Computed values

Task: estimate the transition-state theory on rev-vdW-DF2//r²SCAN+rVV10 (no better than guessing on published processes) result for the initial uptake of (2,4-dimethylpentadienyl)(ethylcyclopentadienyl)ruthenium after the inhibitor 3-hexyne (100 Pa; a full layer wherever it stays) on pair of bare Ru(0001) and, as its reference, amorphous SiO₂ with 4.1 OH/nm² (precursor at 10 Pa) (remark: this method missed its lab check on sticking probabilities; first steps on ideal surfaces, not a film's selectivity; one patch of a glass that a learned potential made; the slab has a lower form; this approach missed its lab check on selectivity; uptake on Ru(0001) is rough; uptake on SiO2 is rough).
Answer: log10 of the Ru(0001)/SiO₂ uptake rate ratio at 250 °C -13.0 and log10 of the Ru(0001)/SiO₂ uptake rate ratio at 350 °C -11.8